Calculated properties

When the (010) surface of Y2CrMoCSi2 (space group Cm) (9.3 Å film) is calculated with r2SCAN meta-GGA, the average distance from each atom to its closest neighbor is 2.224 Å, the geometric slab thickness excluding atomic radii is 7.787 Å and the shortest interatomic distance is 1.822 Å.
We ran r²SCAN+rVV10 on the (100) Na$_{2}$CdSiSe$_{4}$ surface (space group I$\bar{4}$2m) (11.2 Å thick) and found that its ionization energy is 6.15 eV.
When the (100) ordered AlP$_{0.8}$Sb$_{0.2}$ surface (space group I$\bar{4}$) (4.4 Å thick) is calculated with SevenNet-0 (machine-learned potential), the surface energy per unit area is 0.93 J/m2.
We ran r2SCAN meta-GGA on W on the Ta site in intermetallic TaNi$_{2}$Al$_{5}$ (space group I4/mmm) (on 1 of 5 sublattice sites) and found that its substitutional energy is 1.18 eV.
When a (10$\bar{1}$1)-oriented film of intermetallic Ta$_{7}$Cr$_{6}$ (about 8 Å thick, with iron in place of the outermost chromium) is calculated with r2SCAN meta-GGA (remark: doubtful), the E$_{vac}$ − E$_{F}$ is 4.19 eV.
When the (110) TiGeO$_{4}$ surface (space group C2/m) (3.5 Å thick) is calculated with HSE06 hybrid DFT, the ionization energy is 8.94 eV.
When Ge on the Si site in YMo$_{2}$Si$_{2}$C (space group P4/mmm) (on 1 of 16 sublattice sites) is calculated with DFT (PBEsol), the mean density of states in a window of roughly ±0.4 eV centred on E$_{F}$ is 0.536 states/eV per atom.
We ran HSE06 hybrid DFT on a neutral Al-on-Ni antisite defect in intermetallic Hf$_{2}$NiAl$_{3}$ (space group P6$_{3}$/mmc) (36-atom supercell) and found that its mean density of states in a window of roughly ±0.4 eV centred on E$_{F}$ is 0.564 states/eV per atom.